r2SCAN+rVV10 predicts that the ligand transfer Cl* + Si(CH3)3(NMe2) → NMe2* + SiCl(CH3)3, which hands NMe2 to a top Hf atom (originally bonded to 4 O and 3 Cl) on chlorinated monoclinic HfO2(-111), with 9.2 Cl per nm² (1.31 nm² cell) (remark: not checked against measurements; a far lower form of the product probably exists; includes the strain of a crowded layer) has a ΔE_rxn (separated reactants → adsorbed products, before desorption) of 1.02 eV. optB88-vdW//rev-vdW-DF2 predicts that the elementary step HCOOH* → CHOH* + O* on CO-covered Mo(110) with 7.1 preadsorbed CO per nm² (A = 1.12 nm²) (remark: not checked against measurements) has a reaction energy E_rxn, non-interacting separate adsorbates of -0.97 eV. ωB97M-V//r2SCAN+rVV10 gives the reaction SiH2(g) → SiH2* (addition to dangling bonds; the Si atom bridges the two sites) at two neighbouring top atoms (bare C and bare C) on otherwise H-passivated C(111) diamond surface (surface supercell of 0.88 nm²) (remark: not checked against measurements; a structure isn't fully relaxed; its electronic state is in doubt) a reaction energy with the separated reactants as the zero of energy, to the product of -4.45 eV. RPBE//rev-vdW-DF2 predicts that the reaction Al(N(CH3)2)* → Al* + N(CH3)2* on Al/Cu-terminated η2-CuAl(001) (axes b < c < a) (remark: this method puts whole depositions too far uphill) has a reaction energy E_rxn, non-interacting separate adsorbates of 0.16 eV. HSE06-D3(BJ)//r2SCAN+rVV10 gives the reaction BH2* → BH* + H* (decomposition of an adsorbed fragment; the group's H moves to a surface Ge atom that is three or more bonds from its site, and its B atom bonds to a surface Ge atom that is two bonds from its site) at the two atoms of one dimer (Ge-BH2 and Ge-H) on otherwise clean Ge(001)-2×1, strained by −1.5% in its plane (2.48 nm² cell) (remark: not checked against measurements; the surface rearranged as it relaxed) an energy of reaction to the product, lowest-energy site found of 0.08 eV. r2SCAN+rVV10//rev-vdW-DF2 predicts that the decomposition of AlH(CH3)2* to Al(CH3)2* + H* over Al/Sc-terminated Al3Sc(111) in the presence of preadsorbed atomic iodine (5.2 atoms/nm²) (A = 1.16 nm²) (remark: this method puts whole depositions too far uphill; an adsorbed state may be short-lived; the layer rearranges into a higher form than its reference, and a lower one may exist) has a reaction energy E_rxn, non-interacting separate adsorbates of -0.40 eV. RPBE//r2SCAN+rVV10 gives the etch step *AlF + *N + HF(g) + H2O(g) → *AlF-F + *N-H + H2O(g) (HF splitting its H-F bond over AlF and N, with H2O as the proton's relay) on AlN(0001), with three F for every four top Al atoms (at a site with one N that starts bonded to Al at 1.91, Al at 1.93, Al at 1.94 and Al at 1.95 Å, 1.00 nm² cell) (remark: not checked against measurements; other bonds change too; the polar slab has an unscreened field) a reaction energy from separated reactants to separated products at the most favorable site found of -0.63 eV. r2SCAN+rVV10//rev-vdW-DF2 predicts that the reaction (Cp)* → cyclo[CCHCHCHCH]* + H* on Si-terminated hexagonal MoSi2(10-11) (remark: not checked against measurements) has a reaction energy E_rxn, non-interacting separate adsorbates of -0.72 eV. r2SCAN+rVV10//rev-vdW-DF2 predicts that the reaction AlH(iPr-amd)* → AlH* + iPr-amd* on Al/Cu-terminated θ-CuAl2(101) (iPr-amd: N,N'-diisopropylacetamidinate) (remark: this method puts whole depositions too far uphill) has a reaction energy E_rxn, non-interacting separate adsorbates of 0.32 eV. r2SCAN+rVV10 predicts that the reaction Si-O + HCl → Si-Cl + H-O of one molecule with one Si-O bond in amorphous Hf2Si2O5N2 (at one 1.7 Å bond picked as typical, with the attacked Si bonded to 3 O and 1 N, and the leaving O to 2 Si and 1 Hf at angles of 121° and 127° to the bond) (remark: this method missed its lab check on reaction energies; a learned potential made the glass; other bonds change too; the search is unsure in glasses with a metal; the molecule splits at another bond first) has an E(product) − E(empty glass) − E(free molecule) of 2.88 eV. r2SCAN+rVV10 gives the reaction Al-O + H2 → Al-H + H-O of one molecule with one Al-O bond in amorphous Al2SiO5 (at one 1.7 Å bond picked for a low transition state and for a low product, with the attacked Al bonded to 4 O, and the leaving O to 2 Al at an angle of 126° to the bond) (remark: this method missed its lab check on reaction energies; a learned potential made the glass; the search is unsure in glasses with a metal; the attacked bond doesn't fully break) an E(product) − E(empty glass) − E(free molecule) of 0.26 eV. r2SCAN+rVV10//rev-vdW-DF2 predicts that Ti(CH3)2(ads) → Ti(CH3)(ads) + CH3(ads) on mixed-terminated (Si/Ti) Ti5Si3(0001) (remark: this method puts whole depositions too far uphill; run without spin, with rev-vdW-DF2's change with spin added; the program warned about an electronic state) has a reaction energy E_rxn, non-interacting separate adsorbates of -0.57 eV. ωB97M-V//r2SCAN+rVV10 predicts that the ligand transfer F* + AlCl(CH3)2 → CH3* + AlFCl(CH3), which hands CH3 to a top Al atom (originally bonded to 2 O and 2 F; already with 1 CH3 in place of as many F) on F-terminated α-Al2O3(0001) (10.2 F/nm²) (cell area 1.37 nm²) (remark: not checked against measurements; the ligand ends on another atom; the starting surface has a lower form) has an energy of the separated products relative to the separated reactants of -0.27 eV and a desorption energy of the volatile product of 0.12 eV. optB88-vdW//rev-vdW-DF2 predicts that the reaction SiIOCH3* → CH3O* + SiI* on Si-terminated ZrSi2(021) (axes c < a < b) (remark: not checked against measurements) has a reaction energy E_rxn, non-interacting separate adsorbates of -0.71 eV. RPBE//rev-vdW-DF2 gives the reaction CH3C(CH2)CH2* → tmm* + H* on Al-terminated Ni2Al3(10-11) (tmm: trimethylenemethane) (remark: not checked against measurements) a reaction energy E_rxn, non-interacting separate adsorbates of -0.46 eV. RPBE//rev-vdW-DF2 predicts that the loss of one H atom from adsorbed CH2CCH2 to the Hf/N-terminated HfN(100) surface, leaving CH2CCH* and H* (remark: not checked against measurements) has a reaction energy E_rxn, non-interacting separate adsorbates of 0.09 eV.